DFT results

harmonic transition-state theory on RPBE//rev-vdW-DF2 gives the reaction Ru(tmm)(CO)2* → Ru(tmm)(CO)* + CO* on Ru(0001) (tmm: trimethylenemethane) (remark: the barrier may be too low, as DFT didn't follow the whole path) a log10 of the forward rate constant in s⁻¹ at 200 °C of 9.1, a log10 of the forward rate constant in s⁻¹ at 300 °C of 9.8, a log10 of the forward rate constant in s⁻¹ at 400 °C of 10.4 and a log10 of the site-normalized backward rate constant in s⁻¹ at unit coverages, 300 °C of 6.4. harmonic transition-state theory on rev-vdW-DF2 gives the decomposition of surface-bound C2H2 to 2 surface-bound CH fragments on the Mo(110) facet (remark: this method missed its lab check on barriers) a log10 of the forward rate constant in s⁻¹ at 200 °C of 2.5, a log10 of the forward rate constant in s⁻¹ at 300 °C of 4.4, a log10 of the forward rate constant in s⁻¹ at 400 °C of 5.8, a log10 of the site-normalized backward rate constant in s⁻¹ at unit coverages, 300 °C of 3.0 and a log10 of the fraction of gas-phase collisions with the surface that lead to reaction at 300 °C of 0.0.